{"compound": "(0001)-oriented wurtzite ZnO between short-circuited carbon-terminated TaC(111) electrodes", "system": "8 cation planes thick, rock-salt TaC strained to fit the film, abrupt single-domain model, at the interface that the polarization points away from", "method": "r2SCAN+rVV10", "remark": "not checked against measurements", "d(outermost film cations–first electrode plane) [angstrom]": 2.13, "out-of-plane buckling of the electrode's atomic layer adjacent to the film [angstrom]": 0.00, "Bader charge per unit area of the electrode half nearer the interface [e/nm²]": 2.93, "mean O Bader charge (outermost O sites of the film) [e]": -1.17, "maximum O–cation rumpling at the film's termination (positive for O outward) [angstrom]": 0.63}
{"compound": "VN(001)/P4mm-PbTiO3(001)/VN(001) capacitor under short-circuit boundary conditions", "system": "16 cation planes thick, ending in TiO2 below and PbO above, rock-salt VN strained to fit the film, abrupt single-domain model, polarized toward the top interface, at the interface that the polarization points toward", "method": "r2SCAN+rVV10", "remark": "not checked against measurements; the electrode is strained by up to 5.3%", "d(outermost film cations–first electrode plane) [angstrom]": 2.74, "out-of-plane buckling of the electrode's atomic layer adjacent to the film [angstrom]": 0.35, "Bader charge per unit area of the electrode half nearer the interface [e/nm²]": 0.67, "mean O Bader charge (outermost O sites of the film) [e]": -1.18, "maximum O–cation rumpling at the film's termination (positive for O outward) [angstrom]": -0.32}
{"compound": "(0001)-oriented wurtzite Al0.67Sc0.33N between short-circuited titanium-terminated TiN(111) electrodes", "system": "8 cation planes thick, ordered alloy with zigzag chains of the rarer cation, rock-salt TiN strained to fit the film, single domain, with 1/3 F added for each outermost cation at its top interface, polarized toward the top interface, at the interface that the polarization points toward", "method": "r2SCAN+rVV10", "remark": "not checked against measurements; the electrode is strained by up to 5.6%", "d(outermost film cations–first electrode plane) [angstrom]": 2.99, "out-of-plane buckling of the electrode's atomic layer adjacent to the film [angstrom]": 0.15, "Bader charge per unit area of the electrode half nearer the interface [e/nm²]": 0.95, "mean F Bader charge (outermost F sites of the film) [e]": -0.91, "mean N Bader charge (outermost N sites of the film) [e]": -2.24, "maximum F–cation rumpling at the film's termination (positive for F outward) [angstrom]": 1.58}
{"compound": "shorted FeCAP made of (001)-oriented Pca21 Hf0.5Zr0.5O2 and W(110) electrodes", "system": "8 cation planes thick, ordered alloy, bcc W strained to fit the film, abrupt single-domain model, polarization counted from cubic fluorite, with Mg in place of all the outermost cations and 1 O removed for each outermost cation at its top interface, polarized away from the top interface, at the interface that the polarization points away from", "method": "r2SCAN+rVV10", "remark": "not checked against measurements; the film became distorted at an interface; the film reconstructed here", "d(outermost film cations–first electrode plane) [angstrom]": 2.86, "out-of-plane buckling of the electrode's atomic layer adjacent to the film [angstrom]": 0.18, "Bader charge per unit area of the electrode half nearer the interface [e/nm²]": 1.11}
{"compound": "(0001)-oriented wurtzite ZnO between short-circuited nitrogen-terminated VN(111) electrodes", "system": "8 cation planes thick, rock-salt VN strained to fit the film, abrupt single-domain model, at the interface that the polarization points away from", "method": "r2SCAN+rVV10", "remark": "not checked against measurements; an electrode reconstructed", "d(outermost film cations–first electrode plane) [angstrom]": 3.24, "out-of-plane buckling of the electrode's atomic layer adjacent to the film [angstrom]": 0.11, "Bader charge per unit area of the electrode half nearer the interface [e/nm²]": 2.32, "mean O Bader charge (outermost O sites of the film) [e]": -1.19, "maximum O–cation rumpling at the film's termination (positive for O outward) [angstrom]": 0.73}
{"compound": "shorted metal-ferroelectric-metal structure of Pca2_1 HfO2(001) with Ti-terminated TiN(111) as top and bottom electrodes", "system": "8 cation planes thick, rock-salt TiN strained to fit the film, abrupt single-domain model, polarization counted from cubic fluorite, with 1 O removed for each outermost cation at its top interface, polarized away from the top interface, at the interface that the polarization points away from", "method": "r2SCAN+rVV10", "remark": "not checked against measurements", "d(outermost film cations–first electrode plane) [angstrom]": 2.69, "out-of-plane buckling of the electrode's atomic layer adjacent to the film [angstrom]": 0.04, "Bader charge per unit area of the electrode half nearer the interface [e/nm²]": 0.54}